Relaxed structures from a DFT study of interstitial Zn at the Ga core of the perfect 60° dislocation in GaAs (F-43m)

They can include metastable forms and reference structures, such as a clean host or a free molecule. Learned potentials proposed many of the starting structures, and made any amorphous part.

The defect in the dipole's cell (As288Ga288Zn, charge -1, net moment 1 μB), relaxed in r2SCAN:
577
Lattice="18.9511 -19.7375 -0.8986 22.6495 19.7375 0.508 0 0 16.0337" pbc="T T T"
As 24.764 -0.439 -0.198
Ga 26.988 0.464 -0.204
As 23.001 -3.714 0.021
Ga 18.329 -2.882 0.004
Ga 25.304 -2.869 0.032
Ga 23.17 -6.174 0.146
As 16.093 -3.758 0.087
As 20.649 -16.855 0.201
Ga 23.027 -16.021 0.201
As 23.188 -13.554 0.233
As 25.605 -10.268 0.233
Ga 20.919 -9.455 0.222
As 20.864 -6.995 0.165
As 27.957 -6.906 0.214
Ga 16.259 -6.199 0.223
As 30.347 -3.396 0.205
Ga 16.114 -16.039 0.252
As 16.269 -13.585 0.318
Ga 25.552 -12.759 0.252
Ga 18.572 -12.743 0.259
As 18.616 -10.288 0.264
Ga 27.951 -9.425 0.274
Ga 30.3 -5.959 0.282
Ga 14.057 -9.49 0.381
As 14.004 -7.067 0.387
Ga 11.643 -3.022 0.413
As 11.138 -0.647 0.384
As 11.774 -10.302 0.505
Ga 32.929 -2.692 0.462
Ga 9.47 -6.372 0.617
As 40.452 -0.436 0.646
As 33.591 -0.288 0.602
Ga 35.968 0.427 0.638
As 7.157 -7.051 0.723
As 9.469 -3.989 0.74
As 36.459 2.86 0.817
Ga 5.172 -2.853 0.871
Ga 1.214 0.446 1.037
Ga 32.099 3.936 1.005
Ga 34.425 7.026 0.951
As 5.717 -0.437 1.067
Ga 8.139 0.332 1.064
As 8.823 2.747 1.137
As 32.114 6.333 1.051
As 29.852 3.131 1.236
Ga 29.807 10.278 1.164
Ga 11.355 3.455 1.269
As 11.312 6.007 1.254
Ga 13.647 6.93 1.332
Ga 27.55 7.085 1.263
As 13.653 9.452 1.278
As 27.511 9.505 1.27
Ga 15.999 10.276 1.348
As 16.063 12.763 1.344
Ga 25.328 13.595 1.342
Ga 25.436 3.737 1.438
As 18.4 6.152 1.417
As 25.303 6.186 1.37
Ga 20.706 6.982 1.416
As 20.665 9.444 1.38
Ga 22.97 10.281 1.356
As 23.025 12.739 1.377
Ga 18.424 13.559 1.388
As 18.628 16.022 1.441
As 25.505 16.046 1.414
As 14.44 -0.545 1.548
As 16.246 2.836 1.473
As 23.197 2.861 1.533
Ga 18.549 3.686 1.507
Ga 21.002 16.867 1.453
Ga 16.667 0.386 1.679
Ga 30.259 0.747 1.655
As 21.34 -0.443 1.774
Ga 23.593 0.42 1.774
As 28.157 -0.35 1.885
As 19.509 -3.72 2.031
Ga 21.784 -2.884 1.997
As 26.586 -3.66 2.077
Ga 14.928 -2.932 2.073
Ga 28.917 -2.73 2.126
As 17.198 -16.882 2.244
Ga 19.533 -16.022 2.212
Ga 22.033 -12.734 2.238
As 22.085 -10.27 2.228
Ga 24.415 -9.453 2.227
As 17.411 -7.02 2.227
As 24.378 -6.98 2.166
Ga 19.688 -6.175 2.161
Ga 26.702 -6.133 2.193
As 19.704 -13.564 2.256
Ga 15.163 -12.743 2.336
As 29.115 -10.309 2.297
Ga 17.471 -9.467 2.273
As 31.473 -6.874 2.31
As 15.188 -10.306 2.369
Ga 12.864 -6.272 2.409
Ga 33.853 -6.109 2.44
As 12.746 -3.858 2.396
Ga 10.63 -9.531 2.534
As 34.022 -3.627 2.482
As 10.608 -7.13 2.593
Ga 36.459 -2.858 2.55
As 37.002 -0.433 2.65
Ga 32.482 0.68 2.623
Ga 39.372 0.419 2.657
Ga 6.071 -6.208 2.751
As 6.16 -3.775 2.85
Ga 8.462 -3.095 2.787
Ga 35.426 3.761 2.84
As 35.523 6.19 2.931
As 2.287 -0.41 3.034
As 33.141 3.032 2.961
As 9.052 -0.727 3.091
Ga 4.66 0.441 3.069
As 5.208 2.869 3.102
Ga 7.654 3.625 3.135
Ga 30.98 7.099 3.086
As 30.957 9.505 3.143
Ga 28.738 3.912 3.245
As 7.758 6.118 3.162
Ga 10.137 6.898 3.236
As 12.665 2.707 3.312
As 28.694 6.321 3.256
Ga 12.484 10.332 3.261
Ga 26.389 10.308 3.291
As 26.422 12.745 3.329
Ga 13.144 0.235 3.431
Ga 14.984 3.639 3.433
As 14.873 6.125 3.361
As 21.875 6.16 3.428
Ga 17.202 6.967 3.405
Ga 24.156 7.005 3.377
As 17.176 9.444 3.361
As 24.107 9.456 3.354
Ga 19.505 10.264 3.382
As 19.571 12.729 3.39
Ga 21.899 13.565 3.389
As 22.102 16.023 3.447
Ga 24.436 16.897 3.432
As 19.757 2.858 3.54
As 26.57 2.922 3.467
Ga 22.033 3.703 3.521
As 17.885 -0.447 3.733
Ga 20.143 0.41 3.736
As 24.774 -0.43 3.833
Ga 26.987 0.507 3.808
As 23.004 -3.71 4.031
Ga 18.328 -2.882 4.013
Ga 25.308 -2.863 4.038
As 16.093 -3.758 4.096
As 20.648 -16.855 4.208
Ga 23.026 -16.021 4.209
As 23.187 -13.555 4.241
As 25.603 -10.271 4.241
Ga 20.918 -9.454 4.23
As 20.865 -6.994 4.174
As 27.953 -6.913 4.219
Ga 16.259 -6.199 4.231
Ga 23.171 -6.172 4.154
As 30.328 -3.421 4.193
Ga 16.108 -16.042 4.26
As 16.265 -13.586 4.326
Ga 25.551 -12.761 4.26
Ga 18.569 -12.744 4.267
As 18.614 -10.288 4.272
Ga 27.949 -9.43 4.282
Ga 30.295 -5.971 4.282
Ga 14.059 -9.489 4.389
As 14.005 -7.065 4.395
Ga 11.644 -3.024 4.421
As 11.139 -0.649 4.393
As 11.776 -10.299 4.514
Ga 32.88 -2.72 4.474
Ga 9.47 -6.374 4.625
As 40.454 -0.438 4.647
As 33.488 -0.3 4.622
Ga 35.903 0.437 4.645
As 7.158 -7.053 4.73
As 9.47 -3.99 4.749
As 36.447 2.862 4.825
Ga 5.173 -2.852 4.878
Ga 1.216 0.446 5.042
Ga 32.125 3.946 5.002
Ga 34.43 7.03 4.959
As 5.719 -0.437 5.074
Ga 8.141 0.333 5.071
As 8.823 2.747 5.145
As 32.12 6.341 5.064
As 29.881 3.127 5.222
Ga 29.809 10.274 5.171
Ga 11.355 3.455 5.277
As 11.312 6.007 5.262
Ga 13.647 6.929 5.34
Ga 27.555 7.075 5.282
As 13.653 9.451 5.286
As 27.514 9.498 5.282
As 16.063 12.761 5.348
Ga 25.327 13.597 5.345
As 18.399 6.152 5.425
As 25.302 6.193 5.384
Ga 20.706 6.982 5.424
As 20.664 9.443 5.387
Ga 15.999 10.275 5.354
Ga 22.969 10.282 5.363
As 23.026 12.739 5.384
Ga 18.424 13.557 5.395
As 18.63 16.019 5.446
As 25.506 16.047 5.419
As 16.247 2.836 5.483
As 23.199 2.864 5.547
Ga 18.55 3.686 5.517
Ga 25.436 3.747 5.462
Ga 21.003 16.865 5.46
As 14.441 -0.544 5.558
Ga 16.668 0.387 5.69
As 21.337 -0.442 5.787
As 28.263 -0.353 5.824
Ga 23.587 0.422 5.788
As 19.511 -3.719 6.04
Ga 21.786 -2.882 6.007
As 26.598 -3.651 6.084
Ga 14.928 -2.931 6.083
Ga 28.947 -2.761 6.135
Ga 30.27 0.895 6.05
As 17.199 -16.882 6.249
Ga 19.534 -16.021 6.219
Ga 22.034 -12.732 6.245
As 22.087 -10.267 6.236
Ga 24.418 -9.449 6.235
As 17.413 -7.017 6.236
As 24.383 -6.974 6.174
Ga 19.69 -6.173 6.17
Ga 26.71 -6.129 6.2
As 19.705 -13.563 6.264
Ga 15.169 -12.737 6.346
As 29.114 -10.312 6.305
Ga 17.474 -9.464 6.282
As 31.471 -6.879 6.315
As 15.191 -10.301 6.379
Ga 12.865 -6.271 6.418
Ga 33.853 -6.121 6.444
As 12.747 -3.857 6.406
Ga 10.631 -9.529 6.543
As 34.022 -3.641 6.477
As 10.608 -7.129 6.602
Ga 36.458 -2.862 6.552
As 36.995 -0.435 6.631
Ga 39.371 0.42 6.65
Ga 32.582 0.706 6.702
Ga 6.072 -6.205 6.757
Ga 8.462 -3.093 6.795
As 6.16 -3.773 6.857
Ga 35.445 3.777 6.855
As 35.528 6.202 6.943
As 2.29 -0.412 7.038
As 33.158 3.068 6.98
As 9.051 -0.726 7.099
Ga 4.662 0.44 7.075
As 5.208 2.869 7.109
Ga 7.654 3.624 7.144
Ga 30.986 7.103 7.097
As 7.758 6.117 7.17
Ga 10.136 6.897 7.245
As 30.958 9.508 7.152
As 12.664 2.708 7.321
Ga 28.778 3.883 7.275
As 28.709 6.3 7.269
Ga 12.483 10.329 7.268
Ga 26.383 10.322 7.291
As 26.42 12.755 7.333
Ga 13.143 0.237 7.439
Ga 14.983 3.64 7.441
As 14.873 6.126 7.369
As 21.874 6.162 7.437
Ga 17.201 6.967 7.413
Ga 24.152 7.011 7.388
As 17.176 9.444 7.368
As 24.106 9.461 7.363
Ga 19.505 10.263 7.39
As 19.572 12.727 7.397
Ga 21.9 13.564 7.396
Ga 24.438 16.895 7.439
As 26.596 2.912 7.468
Ga 22.035 3.705 7.532
As 22.105 16.022 7.453
As 19.759 2.86 7.551
As 17.889 -0.445 7.745
As 24.817 -0.427 7.823
Ga 20.148 0.412 7.751
Ga 27.046 0.494 7.781
As 23.011 -3.706 8.039
Ga 18.33 -2.88 8.023
Ga 25.318 -2.864 8.048
As 16.095 -3.756 8.105
As 20.649 -16.854 8.214
Ga 23.027 -16.021 8.216
As 23.187 -13.554 8.249
As 25.603 -10.27 8.249
Ga 20.921 -9.451 8.239
As 20.868 -6.991 8.182
As 27.954 -6.912 8.229
Ga 16.261 -6.197 8.24
Ga 23.175 -6.168 8.162
As 30.339 -3.429 8.209
Ga 16.12 -16.038 8.27
As 16.271 -13.583 8.334
Ga 25.551 -12.76 8.268
Ga 18.574 -12.741 8.276
As 18.618 -10.285 8.28
Ga 27.95 -9.43 8.291
Ga 30.299 -5.98 8.291
Ga 14.061 -9.487 8.399
As 14.006 -7.063 8.404
Ga 11.644 -3.021 8.43
As 11.138 -0.647 8.401
As 11.778 -10.296 8.524
Ga 32.891 -2.753 8.477
Ga 9.471 -6.37 8.633
As 40.459 -0.437 8.641
As 33.569 -0.347 8.635
As 7.158 -7.047 8.737
Ga 35.965 0.433 8.654
As 9.469 -3.987 8.757
As 36.462 2.865 8.836
Ga 5.173 -2.853 8.887
Ga 1.219 0.445 9.043
Ga 32.114 3.95 9.023
Ga 34.43 7.032 8.971
As 5.717 -0.437 9.083
Ga 8.139 0.332 9.081
As 32.118 6.346 9.078
As 8.823 2.747 9.154
Ga 29.808 10.282 9.177
As 29.889 3.099 9.287
Ga 11.354 3.455 9.285
As 11.311 6.007 9.271
Ga 13.646 6.929 9.349
Ga 27.546 7.102 9.267
As 13.652 9.451 9.295
As 27.51 9.518 9.277
As 18.398 6.154 9.433
As 25.306 6.191 9.385
Ga 20.705 6.983 9.433
As 20.664 9.445 9.396
Ga 16 10.271 9.362
Ga 22.969 10.283 9.373
As 23.026 12.74 9.393
As 16.064 12.756 9.355
Ga 18.425 13.555 9.401
Ga 25.328 13.596 9.355
As 18.633 16.017 9.448
As 25.506 16.047 9.429
As 16.245 2.838 9.49
Ga 18.548 3.688 9.525
Ga 25.456 3.742 9.467
Ga 21.007 16.865 9.465
As 14.438 -0.543 9.565
As 23.214 2.865 9.552
Ga 16.664 0.388 9.697
As 21.368 -0.435 9.792
As 28.28 -0.362 9.822
Ga 23.63 0.426 9.792
As 19.517 -3.714 10.048
Ga 21.793 -2.877 10.015
As 26.601 -3.653 10.095
Ga 14.929 -2.929 10.09
Ga 28.949 -2.762 10.147
Ga 19.54 -16.019 10.228
As 22.089 -10.266 10.245
Ga 24.419 -9.448 10.244
As 17.416 -7.014 10.244
As 24.384 -6.974 10.183
Ga 19.694 -6.169 10.178
Ga 26.71 -6.129 10.21
Ga 30.279 0.869 10.212
As 17.208 -16.879 10.259
As 19.708 -13.561 10.273
Ga 22.037 -12.731 10.254
As 29.114 -10.311 10.314
Ga 17.477 -9.461 10.29
As 31.473 -6.879 10.327
Ga 15.174 -12.734 10.354
As 15.194 -10.298 10.387
Ga 12.867 -6.266 10.426
As 12.748 -3.854 10.414
Ga 33.857 -6.129 10.454
As 34.033 -3.652 10.486
Ga 10.636 -9.52 10.551
As 10.611 -7.121 10.611
Ga 36.473 -2.868 10.559
As 37.046 -0.444 10.635
Ga 39.404 0.42 10.656
Ga 32.667 0.706 10.667
Ga 6.071 -6.206 10.767
Ga 8.461 -3.093 10.804
As 6.159 -3.774 10.867
Ga 35.457 3.779 10.865
As 2.286 -0.41 11.046
As 33.167 3.08 10.99
As 35.534 6.205 10.952
As 9.05 -0.726 11.108
Ga 4.659 0.44 11.084
As 5.207 2.869 11.117
Ga 30.982 7.126 11.103
Ga 7.653 3.625 11.152
As 7.758 6.117 11.178
As 30.961 9.528 11.159
As 12.663 2.708 11.329
Ga 28.782 3.989 11.275
As 28.688 6.38 11.264
Ga 10.136 6.897 11.253
Ga 12.484 10.329 11.279
Ga 26.385 10.316 11.303
As 26.42 12.751 11.344
Ga 13.142 0.237 11.447
Ga 14.982 3.64 11.45
As 14.872 6.127 11.378
As 21.876 6.161 11.442
Ga 17.201 6.968 11.422
Ga 24.157 7.006 11.394
As 17.175 9.445 11.378
As 24.107 9.457 11.37
Ga 19.505 10.264 11.399
As 19.571 12.729 11.406
Ga 21.9 13.566 11.405
Ga 24.438 16.896 11.447
As 26.624 2.94 11.476
Ga 22.036 3.704 11.534
As 22.104 16.024 11.462
As 19.76 2.86 11.554
As 17.889 -0.445 11.746
Ga 20.148 0.412 11.746
Ga 27.072 0.519 11.764
As 24.839 -0.414 11.852
As 23.017 -3.699 12.048
Ga 18.33 -2.879 12.029
As 16.095 -3.755 12.112
Ga 25.326 -2.856 12.06
As 20.651 -16.854 12.225
Ga 23.028 -16.021 12.226
Ga 20.923 -9.449 12.247
As 20.871 -6.988 12.19
As 27.957 -6.909 12.239
Ga 16.262 -6.196 12.248
Ga 23.178 -6.164 12.171
As 30.342 -3.415 12.223
Ga 16.127 -16.035 12.28
As 16.274 -13.581 12.343
As 23.189 -13.554 12.258
Ga 25.552 -12.759 12.277
Ga 18.576 -12.739 12.285
As 18.62 -10.283 12.289
As 25.605 -10.269 12.258
Ga 27.951 -9.428 12.3
Ga 30.301 -5.971 12.302
Ga 14.063 -9.483 12.407
As 14.007 -7.061 12.412
Ga 11.643 -3.021 12.439
As 11.137 -0.646 12.41
As 11.78 -10.291 12.532
Ga 32.908 -2.752 12.481
Ga 9.47 -6.37 12.643
As 33.663 -0.359 12.595
As 7.157 -7.047 12.748
As 40.462 -0.437 12.661
Ga 36.03 0.435 12.652
As 9.469 -3.987 12.766
Zn 30.38 0.845 12.774
As 36.472 2.869 12.845
Ga 5.171 -2.853 12.896
Ga 32.103 3.979 13.022
Ga 34.435 7.039 12.978
As 5.714 -0.437 13.092
Ga 8.137 0.332 13.089
Ga 1.221 0.445 13.057
As 32.121 6.368 13.08
As 8.822 2.747 13.162
Ga 29.807 10.282 13.19
As 29.869 3.162 13.253
Ga 11.354 3.455 13.294
As 11.311 6.008 13.279
Ga 27.542 7.102 13.294
As 13.652 9.453 13.305
As 27.508 9.518 13.298
As 18.399 6.153 13.441
As 25.304 6.185 13.395
Ga 13.646 6.931 13.358
Ga 20.707 6.982 13.44
As 20.665 9.444 13.404
Ga 16 10.273 13.373
Ga 22.97 10.282 13.381
As 23.025 12.74 13.402
As 16.064 12.758 13.369
Ga 18.425 13.555 13.412
Ga 25.328 13.595 13.364
As 25.504 16.047 13.438
As 16.246 2.837 13.497
Ga 18.549 3.687 13.531
Ga 25.448 3.734 13.47
As 18.635 16.017 13.461
Ga 21.009 16.866 13.475
As 14.441 -0.544 13.573
As 23.203 2.866 13.556
Ga 16.669 0.387 13.703
As 21.343 -0.441 13.79
Ga 23.595 0.425 13.789
As 28.33 -0.334 13.91
Ga 21.787 -2.881 14.02
As 19.512 -3.718 14.055
As 26.601 -3.647 14.108
Ga 14.928 -2.93 14.098
Ga 19.54 -16.02 14.238
As 24.385 -6.972 14.191
Ga 19.691 -6.173 14.186
Ga 26.712 -6.125 14.22
Ga 28.949 -2.756 14.168
As 17.208 -16.88 14.271
As 19.708 -13.561 14.282
Ga 22.037 -12.73 14.263
As 22.089 -10.265 14.253
As 29.115 -10.309 14.323
Ga 17.474 -9.464 14.298
Ga 24.419 -9.447 14.252
As 17.413 -7.017 14.252
As 31.472 -6.87 14.339
Ga 15.168 -12.739 14.363
As 15.191 -10.303 14.395
Ga 12.865 -6.27 14.435
As 12.747 -3.856 14.422
Ga 33.855 -6.118 14.467
As 34.032 -3.639 14.503
Ga 10.63 -9.528 14.56
As 10.608 -7.128 14.619
Ga 36.471 -2.862 14.569
Ga 32.698 0.692 14.554
As 37.04 -0.441 14.666
Ga 39.397 0.419 14.675
Ga 6.071 -6.205 14.777
Ga 8.461 -3.093 14.813
As 6.158 -3.773 14.875
Ga 35.438 3.768 14.872
As 33.141 3.064 14.977
As 35.528 6.196 14.958
As 9.051 -0.726 15.116
As 2.284 -0.411 15.06
Ga 4.658 0.44 15.095
As 5.207 2.869 15.127
Ga 30.973 7.107 15.113
Ga 7.653 3.625 15.161
As 7.758 6.117 15.187
As 30.956 9.512 15.17
Ga 30.365 0.374 15.25
As 12.664 2.708 15.337
Ga 28.753 3.908 15.281
As 28.69 6.321 15.274
Ga 10.137 6.898 15.262
Ga 12.483 10.334 15.288
Ga 26.384 10.319 15.317
As 14.873 6.126 15.386
Ga 17.202 6.968 15.431
Ga 24.155 7.006 15.401
As 17.176 9.445 15.388
As 24.106 9.457 15.379
Ga 19.506 10.264 15.408
As 19.571 12.729 15.416
As 26.419 12.753 15.355
Ga 21.9 13.566 15.415
Ga 13.144 0.236 15.455
As 26.586 2.899 15.484
Ga 14.984 3.639 15.457
Ga 22.032 3.704 15.543
As 21.875 6.161 15.452
As 22.102 16.024 15.474
Ga 24.436 16.895 15.458
As 19.757 2.858 15.562
As 17.888 -0.447 15.756
Ga 20.147 0.41 15.757
